## CaPdO<sub>3</sub> (Cmcm)
SevenNet-0+D3(BJ) (machine-learned potential) results
V/N: 11 Å^3/atom

## CaY<sub>2</sub>S<sub>3</sub>O (Cm)
SevenNet-0 (machine-learned potential) results
remark: without LO-TO splitting
highest phonon wavenumber at q = 0 (without LO–TO splitting): 370 1/cm

## Mo2IrNi (Cmmm)
DFT-LDA results
V/N: 14 Å^3/atom

## SrZrN<sub>2</sub> (R-3m)
DFT (PBEsol) results
V/N: 14 Å^3/atom